DFT results

cubic perovskite BaMoO3 in Pm-3m, +0.5% uniaxial strain along [001] | HSE06 hybrid DFT | lowest optical phonon frequency at Γ (imaginary shown as negative) 142.9 1/cm
WNbS2Te2 in P3m1 | rev-vdW-DF2 | lowest optical phonon frequency at Γ (imaginary shown as negative) 15.22 1/cm
ScZrNi4Al2 in P-6m2 | GGA-PBEsol | lowest optical phonon frequency at Γ (imaginary shown as negative) 115.5 1/cm | ρ_ab (phonon-limited, 300 K) 25.32 micro-ohm cm | phonon contribution to the c-axis resistivity at 300 K 36.40 micro-ohm cm | λ_e-ph 0.455 | mean free path of electrons at 300 K 4.134 nm
ScSbS2 in C2/c | SevenNet-0 (machine-learned potential) | lowest optical phonon frequency at Γ (imaginary shown as negative) -83.34 1/cm
L12 Pd3V, under uniaxial strain of +0.75% in the [111] direction | r2SCAN meta-GGA (remark: not the ground state) | lowest optical phonon frequency at Γ (imaginary shown as negative) 129.5 1/cm
rutile-type zirconia in P4_2/mnm, biaxially strained by +2% in the (001) plane | GGA-PBEsol | lowest optical phonon frequency at Γ (imaginary shown as negative) 121.4 1/cm | directionally averaged lattice thermal conductivity κ_L at 300 K 13.98 W m⁻¹ K⁻¹ | phonon thermal conductivity κ_ph in the plane normal to c at 300 K 11.47 W m⁻¹ K⁻¹ | c-axis lattice thermal conductivity at 300 K 18.99 W m⁻¹ K⁻¹ | directionally averaged lattice thermal conductivity at 300 K without isotope scattering 14.15 W m⁻¹ K⁻¹ [measured: unstrained ZrO2 (cubic, Fm-3m): thermal conductivity = 2 W/(m K) (ceramic); unstrained ZrO2 (phase not stated): thermal conductivity = 0.0195 W/(cm K) (ceramic, 298 K), thermal conductivity = 2 W/(m K) (273 to 1473 K)]
Pt3CuAl2 in P3m1 | EAM (force field) (remark: doubtful: it relaxed to a cell whose proportions differ from the given one's by over 8%) | lowest optical phonon frequency at Γ (imaginary shown as negative) 34.50 1/cm
AlGa5As2Sb4 in P3m1 | MACE-MPA-0 (machine-learned potential) | lowest optical phonon frequency at Γ (imaginary shown as negative) 29.42 1/cm
copper zinc silicon sulfide (Cu2ZnSiS4) in Pc, biaxially strained by -0.75% in the (001) plane | r2SCAN meta-GGA | lowest optical phonon frequency at Γ (imaginary shown as negative) 68.90 1/cm | average electronic part of the relative permittivity 6.742 | directionally averaged long-wavelength refractive index 2.597
NiIrSi in P4_2/mmc | GAM | lowest optical phonon frequency at Γ (imaginary shown as negative) 134.3 1/cm
ThCdF6 in Fm-3m, at the lattice parameters of CaThF6 | GGA-PBEsol | lowest optical phonon frequency at Γ (imaginary shown as negative) 48.60 1/cm | average electronic part of the relative permittivity 2.075 | directionally averaged long-wavelength refractive index 1.440 | n_e − n_o 0.000
Pt3NbS8 in P-3m1 | DFT-LDA (remark: doubtful: it relaxed to a cell whose proportions differ from the given one's by over 8%) | lowest optical phonon frequency at Γ (imaginary shown as negative) -133.5 1/cm
Li2SiN2 in I4/mmm | PET-OMat-S (machine-learned potential) | lowest optical phonon frequency at Γ (imaginary shown as negative) 228.5 1/cm
Ge6SSe3Te2 in Pmm2 | GGA-PBEsol | lowest optical phonon frequency at Γ (imaginary shown as negative) -101.8 1/cm
ZrAg2RbKTe4 in P2 | GGA-PBEsol | lowest optical phonon frequency at Γ (imaginary shown as negative) 36.37 1/cm
SnCuSr in P6_3/mmc, at the lattice parameters of SrCuGe | r2SCAN meta-GGA | lowest optical phonon frequency at Γ (imaginary shown as negative) 26.04 1/cm
MgNaAsO4 in I-4, at p = 10 GPa | GGA-PBEsol | lowest optical phonon frequency at Γ (imaginary shown as negative) 160.7 1/cm | average electronic part of the relative permittivity 2.700 | directionally averaged long-wavelength refractive index 1.643 | n_e − n_o -0.029
HgLiBr3 in C2/m, biaxially strained by +1% in the (001) plane | CHGNet 0.3.0+D3(BJ) (machine-learned potential) | lowest optical phonon frequency at Γ (imaginary shown as negative) 13.99 1/cm
RuSc2Mg in P4/mmm, at the lattice parameters of MgSc2Zr | GGA-PBEsol | lowest optical phonon frequency at Γ (imaginary shown as negative) 94.99 1/cm
SnPb3Se4 in R-3m, -3% equibiaxial strain in (0001), other strain components zero | CHGNet 0.3.0 (machine-learned potential) | lowest optical phonon frequency at Γ (imaginary shown as negative) 23.64 1/cm
AlRu4Ti5 in P4/mmm | GGA-PBEsol | lowest optical phonon frequency at Γ (imaginary shown as negative) 73.29 1/cm
GeSi3 in P2/m, biaxially strained by -1.5% in the (010) plane | HSE06 hybrid DFT | lowest optical phonon frequency at Γ (imaginary shown as negative) 80.14 1/cm
RbMgTlF4 in I4mm, +2.4% biaxial strain in the (001) plane, other dimensions held | r2SCAN+D4 | lowest optical phonon frequency at Γ (imaginary shown as negative) 45.26 1/cm | average electronic part of the relative permittivity 2.563 | directionally averaged long-wavelength refractive index 1.601 | n_e − n_o -0.050
SnCd4Se2Te3 in R3m, at the lattice parameters of Pb4SnSe2Te3 | PET-OMAD-S (machine-learned potential) | lowest optical phonon frequency at Γ (imaginary shown as negative) -35.66 1/cm